Simulation summary

Crystal & Symmetry & System & Theory & Result \\
\hline
Al4SnTe4 & I-4 & - & r2SCAN meta-GGA & shear modulus 22 GPa; Young's modulus E 53 GPa \\
Mg4BeGa4 & C2/m & (20-1) surface, slab: large & RPBE & RPBE-calculated chlorine adsorption energy ΔE_Cl* -1.70 eV; adsorption energy of OH calculated with the RPBE functional -1.17 eV; difference in adsorption energy (Cl minus OH) calculated with the RPBE functional -0.53 eV \\
B1 Co6 Ge2 & Amm2 & - & r2SCAN meta-GGA & formation energy 0.0 eV atom⁻¹ \\
Bi1 O1 Ti2 & Cmmm & - & r2SCAN meta-GGA & formation energy -1.4 eV atom⁻¹ \\